When Heusler SnFe₂Ti (+3.6% shear deformation between [001] and [110]) is calculated with WC, the density of states within about 0.2 eV of the Fermi level is 0.258 states/eV per atom and the mean Fermi velocity is 1.510 10⁵ m/s.